Simulation summary

[optB88-vdW//rev-vdW-DF2] reaction Mo(N(CH3)2)4* → Mo(N(CH3)2)3* + N(CH3)2* on Mo(321) precovered with 7.2 C per nm², 1.67 nm² cell (remark: this method puts whole depositions too far uphill; the surface itself rearranges; an adsorbed state may be short-lived): energy of reaction with all species adsorbed separately = -2.76 eV
[RPBE//rev-vdW-DF2] reaction Al(iPr-amd)(CH3)2* → Al(iPr-amd)(CH3)* + CH3* on Al-terminated Ni2Al3(10-11), iPr-amd: N,N'-diisopropylacetamidinate (remark: this method puts whole depositions too far uphill): energy of reaction with all species adsorbed separately = -1.04 eV
[PBE0-D3(BJ) on r2SCAN+rVV10 geometries] glassy ZrSiO4, reaction Si-O + NH3 → Si-NH2 + H-O of one molecule with one Si-O bond, at one 1.67 Å bond picked for a low transition state, with the attacked Si bonded to 4 O, and the leaving O to 1 Si and 2 Zr at angles of 98° and 105° to the bond (remark: the same calculation in r2SCAN+rVV10 missed its lab check on reaction energies; a learned potential made the glass; other bonds change too; the search is unsure in glasses with a metal): ΔE_rxn (vs. free molecule + empty glass, negative = favourable) = -0.97 eV
[rev-vdW-DF2//r2SCAN+rVV10] ZnF2(110) with one added ZnF2 unit, ligand transfer F* + HCl → Cl* + HF, which hands Cl to the added Zn atom (originally bonded to 5 F), 1.65 nm² cell (remark: not checked against measurements; the product has a lower form): ΔE_rxn from the most strongly bound state found to the separated products = 0.96 eV
[RPBE//r2SCAN+rVV10] HfF4(100) surface, ligand transfer F* + SiBr4 → Br* + SiFBr3, which hands Br to a top Hf atom (originally bonded to 6 F), 1.52 nm² cell (remark: not checked against measurements; the product has a lower form): ΔE_rxn from the most strongly bound state found to the separated products = -0.25 eV
[optB88-vdW//rev-vdW-DF2] surface step Al(N(CH3)2)Br2* → AlBr2* + N(CH3)2* on ZrAl3(110) (D023 structure, Al-terminated) (remark: this method puts whole depositions too far uphill): energy of reaction with all species adsorbed separately = 0.05 eV
[RPBE//rev-vdW-DF2] reaction HN(CH3)2* → N(CH3)2* + H* on Al-terminated γ-TiAl(110) precovered with 17.5 Al per nm², 1.37 nm² cell (remark: not checked against measurements): energy of reaction with all species adsorbed separately = -0.14 eV
[optB88-vdW//rev-vdW-DF2] bond scission in SiF3CH3* to give CH3* and SiF3* on ZrSi2(021) with Si termination (axis convention c < a < b) (remark: not checked against measurements): energy of reaction with all species adsorbed separately = -0.85 eV
[rev-vdW-DF2] reaction HCOOH* → HCO* + OH* on Ru(10-15) precovered with 2.4 Me-amd per nm², 1.69 nm² cell, Me-amd: N,N'-dimethylacetamidinate (remark: not checked against measurements; an adsorbed state may be short-lived): energy of reaction with all species adsorbed separately = -1.09 eV
[rev-vdW-DF2] reaction CuO(Cp)* → CuO* + (Cp)* on Cu(111) (remark: this method puts whole depositions too far uphill): energy of reaction with all species adsorbed separately = 0.33 eV
[rev-vdW-DF2] the reaction SiF2I2* → SiF2I* + I* on Si-terminated Mo5Si3(110) (remark: not checked against measurements): energy of reaction with all species adsorbed separately = -1.90 eV
[RPBE//rev-vdW-DF2] the reaction Ni(PF3)* → Ni* + PF3* on Ni-terminated δ-Ni2Si(100) (axes b < a < c) precovered with 15.3 Si per nm², 1.05 nm² cell (remark: this method puts whole depositions too far uphill): energy of reaction with all species adsorbed separately = 0.87 eV
[RPBE//rev-vdW-DF2] elementary step *Al(N(CH3)2)2 → *Al(N(CH3)2) + *N(CH3)2 over the Al–Ru-terminated RuAl (110) facet (remark: this method puts whole depositions too far uphill): energy of reaction with all species adsorbed separately = -0.16 eV
[RPBE//r2SCAN+rVV10] bare InAs(110) surface, etch step (*As)2(*AsH)InF → the surface without it + InF(g) (InF leaving; once the site has reacted with 1 HF), 1.57 nm² cell (remark: not checked against measurements): reaction energy with the separated products as the final state = 1.24 eV, ΔE_des of the gaseous product = 0.30 eV
[r2SCAN+rVV10//rev-vdW-DF2] Rh(C2H4)2(acac)(a) → Rh(C2H4)2(a) + acac(a) on rhodium(100), acac: acetylacetonate (remark: this method puts whole depositions too far uphill): energy of reaction with all species adsorbed separately = -0.75 eV
[rev-vdW-DF2] O3* → O2* + O* on Ir(211) precovered with 9.1 O/nm², 1.09 nm² cell (remark: not checked against measurements; the layer rearranges into a higher form than its reference, and a lower one may exist; an adsorbed state may be short-lived; it may split as it lands; the layer has a lower arrangement that the search missed; the search may have missed a lower arrangement of the layer): energy of reaction with all species adsorbed separately = -2.39 eV
[HSE06-D3(BJ)//r2SCAN+rVV10] bare GaSb(110) surface, etch step (*Cl)(*SbCl)GaCl2 → the surface without it + GaCl3(g) (GaCl3 leaving; once the site has reacted with 3 Cl2), 1.58 nm² cell (remark: not checked against measurements; it's only for a move to another site; other bonds change too): ΔE_rxn before desorption of the products = -1.17 eV
[optB88-vdW//rev-vdW-DF2] HfBr4* → HfBr3* + Br* on Hf/N-terminated HfN(100) (remark: this method puts whole depositions too far uphill): energy of reaction with all species adsorbed separately = 0.62 eV
[HSE06-D3(BJ)//r2SCAN+rVV10 with a ωB97M-V cluster correction] Si0.5Ge0.5(100)-(2×1) slab with every dimer atom bonded to a single F, etch step (*Ge)GeF3 + *Ge-F → *Ge + *Ge + GeF4(g) (GeF4 leaving, with a neighbour's F; once the site has reacted with 2 F2), 1.22 nm² cell (remark: not checked against measurements; one random arrangement of the alloy): ΔE_rxn before desorption of the products = 1.38 eV
[PBE0-D3(BJ) on r2SCAN+rVV10 geometries] amorphous SiOCN with 11% H (modelled as Si40O40N18C10H14), reaction Si-C + CH3OH → Si-OCH3 + H-C of one molecule with one Si-C bond, lowest found in a search over such bonds (remark: the same calculation in r2SCAN+rVV10 missed its lab check on reaction energies; the glass is a bond-switching model): ΔE_rxn (vs. free molecule + empty glass, negative = favourable) = -3.30 eV
[optB88-vdW//rev-vdW-DF2] surface reaction Ni(CH3CH(CH3)NC(CH3)NC(CH3)CH3)(ads) → Ni(ads) + CH3CH(CH3)NC(CH3)NC(CH3)CH3(ads) on NiAl(100) (Al termination) (remark: this method puts whole depositions too far uphill): energy of reaction with all species adsorbed separately = -0.32 eV
[HSE06-D3(BJ)//r2SCAN+rVV10 with a CCSD(T) cluster correction] α-cristobalite SiO2(101) surface with 4.9 single silanols/nm², etch step (*O)3Si(CH3) + HF(g) + H2O(g) → (*O)3SiF + CH4(g) + H2O(g) (HF replacing CH3, with H2O as the proton's relay), 1.63 nm² cell (remark: not checked against measurements; other bonds change too): reaction energy from separated reactants to separated products = -1.39 eV, energy of the adsorbed products relative to the separated reactants = -1.83 eV, ΔE_des for removal of both gas-phase products = 0.44 eV
[RPBE//rev-vdW-DF2] reaction AlH(Cp)* → Al(Cp)* + H* on Al/Cu-terminated η2-CuAl(001) (axes b < c < a) (remark: this method puts whole depositions too far uphill): energy of reaction with all species adsorbed separately = 0.10 eV
[rev-vdW-DF2//r2SCAN+rVV10] hydroxylated anatase TiO2(001) with 4.7 terminal OH/nm², reaction O-H* + SiH2Cl2 → O-SiH2Cl* + HCl (first ligand exchange), 1.28 nm² cell (remark: not checked against measurements): E_rxn at the most stable site found (separated products vs. separated reactants) = -0.27 eV